Crystal & Case & Functional & Remark & Isotropic ⁶⁹Ga hyperfine coupling a [MHz] & Axial ⁶⁹Ga hyperfine coupling b (A∥ = a + 2b) [MHz] \\
\hline
α-GaN & molybdenum on the gallium site (MoGa), charge +2, spin 1/2, about Cs symmetry, nucleus: Ga with 4 N at 1.92 to 2.03 Å, 3.27 Å from the atom with the most spin & DD-PBE0 on HSE06 geometries & the isotropic part lacks core polarization & 3.67 & -0.62 \\
monoclinic Ga2O3 & tin–zinc complex (SnGa–ZnGa), charge +1, spin 1/2, on the Ga site with 4 O at a mean 1.84 Å and the Ga site with 6 O at a mean 2.00 Å, about Cs symmetry, nucleus: Ga with 6 O at 1.88 to 2.10 Å, 4.36 Å from the atom with the most spin, mean of 2 alike & PBEsol on HSE06 geometries & the isotropic part lacks core polarization & -8.24 & 0.75 \\